First-principles data

compound & case & functional & remark & result \\
\hline
bare W(110) slab & reaction HfCl4 → HfCl3* + Cl* at a full inhibitor layer of CF3C2H4SH (bound by CF3C2H4SH → C3H4SF3* + ½ H2; 6.1 per nm²), 1.48 nm² cell, gas at 10 Pa & transition-state theory on optB88-vdW//r2SCAN+rVV10 & not checked against measurements; a higher saddle may lie on the way; an inhibitor lifts off the surface, over an unknown barrier; from a constrained structure, not a true saddle; includes a rearrangement of the surface; the inhibitors move aside, over an unknown barrier; the top may be a constrained point on the way into the layer; with estimated vibrations & Arrhenius activation energy of the reaction from the adsorbed state (250 °C) 3.17 eV; log10 of the rate constant of the reaction from the adsorbed state in s⁻¹ (250 °C) -19.3; log10 of the reaction probability per collision (250 °C) -32.6 \\
amorphous HfO2 with 6.7 OH per nm² & reaction [C2H5S2]* + HfCl4 → Cl* + [C2H5S2]HfCl3 at a full inhibitor layer of 1,2-ethanedithiol (bound by ethanedithiol + OH* → C2H5S2* + H2O; 3.3 per nm²), 1.19 nm² cell & rev-vdW-DF2//r2SCAN+rVV10 & not checked against measurements; an unconfirmed saddle; one patch of a glass that a learned potential made & transition-state energy (relative to the separated reactants) -0.48 eV; activation barrier (from the adsorbed state) 0.51 eV \\
clean TiN(100) & reaction MoO2Cl2 → MoO2Cl2* (between the inhibitors) at a full inhibitor layer of 2,2,6,6-tetramethyl-3,5-heptanedione (enol) (bound by Hthd → C11H19O2* + ½ H2; 1.7 per nm²), 1.78 nm² cell & r2SCAN+rVV10 & not checked against measurements; its electronic state is in doubt; the top may be a constrained point on the way into the layer & transition-state energy (relative to the separated reactants) -1.32 eV \\
bare Cu(111) & reaction C2H2N3* + H2O → triazole + OH* at a full inhibitor layer of 1,2,4-triazole (bound by triazole → C2H2N3* + ½ H2; 5.4 per nm²), 1.48 nm² cell & r2SCAN+rVV10 & this method missed its lab check on layers' densities and losses; from a constrained structure, not a true saddle & transition-state energy (relative to the separated reactants) -0.04 eV \\
amorphous Si3N4 with 4.3 F and 4.3 NH per nm² & (1-ethyl-1,4-cyclohexadiene)(ethylbenzene)ruthenium adsorbed, 1.16 nm² cell & rev-vdW-DF2//r2SCAN+rVV10 & not checked against measurements; crowded by its periodic images; one patch of a glass that a learned potential made; the slab has a lower form & molecular adsorption energy (negative if bound) -0.84 eV \\
amorphous SiO2 with 4.1 OH/nm² & reaction Co(CO)3(NO) → Co(CO)2(NO)* + CO, 1.45 nm² cell & optB88-vdW//r2SCAN+rVV10 & not checked against measurements; one patch of a glass that a learned potential made; the slab has a lower form & reaction energy (from the separated reactants to the adsorbed products) 0.52 eV; reaction energy (from the separated reactants to the separated products) 0.66 eV; desorption energy of the gaseous product 0.14 eV \\
Cl-terminated Si(100)-(2×1), one Cl per surface dimer atom & reaction Cl* + Si3H8 → SiH3* + SiH2(SiH3)Cl, 1.18 nm² cell, gas at 10 Pa & transition-state theory on r2SCAN+rVV10 & this method missed its lab check on sticking probabilities; a higher saddle may lie on the way; a lower path may exist; other bonds change too; the saddle covers only part of the step & log10 of the net rate per site in s⁻¹, ignoring competing reactions (150 °C) -18.5; log10 of the net rate per site in s⁻¹, ignoring competing reactions (250 °C) -15.3; log10 of the net rate per site in s⁻¹, ignoring competing reactions (350 °C) -13.1; log10 of the net rate per site in s⁻¹, ignoring competing reactions (450 °C) -11.5 \\
bare Ru(0001) slab & reaction HfCl4 → HfCl3* + Cl* at a full inhibitor layer of benzenethiol (bound by PhSH → C6H5S* + ½ H2; 1.9 per nm²), less one molecule per cell,, 1.57 nm² cell, gas at 10 Pa & transition-state theory on r2SCAN+rVV10 & not checked against measurements; the product can fall back, so it assumes a further step that takes 1 s; with estimated vibrations & log10 of the net rate per site in s⁻¹, ignoring competing reactions (150 °C) -1.2; log10 of the net rate per site in s⁻¹, ignoring competing reactions (250 °C) -0.9; log10 of the net rate per site in s⁻¹, ignoring competing reactions (350 °C) -0.6 \\
bare Mo(110) slab & Mo(CO)6 adsorbed on a full inhibitor layer of N,N-dimethylaniline (bound by PhNMe2 → C8H10N* + ½ H2; 2.0 per nm²), less one molecule per cell,, 1.54 nm² cell & transition-state theory on optB88-vdW//r2SCAN+rVV10 & not checked against measurements; the adsorbed molecule has taken so much charge that it has all but reacted; with estimated vibrations & Arrhenius activation energy of molecular desorption (250 °C) 4.90 eV; log10 of the rate constant of molecular desorption in s⁻¹ (150 °C) -37.9; log10 of the rate constant of molecular desorption in s⁻¹ (250 °C) -26.7; log10 of the rate constant of molecular desorption in s⁻¹ (350 °C) -19.1 \\